Computed values

When Bi3SbTe4Br4 in Cm, no. 8 is calculated with r2SCAN+D4 (remark: doubtful: it includes the strain energy of another functional's geometry), the alloy formation enthalpy from the P21/m parent compounds SbTeBr and BiTeBr is -1.584 meV/atom.